Simulation summary

Compound	Space group	System	Theory	Volume [Å³/atom]
rhombohedral AgAl	No. 166	+1.6% uniaxial strain along [0001]	DFT (PBE)	17.1
Zn2STe	P3m1	-	DFT (PBEsol)	23.4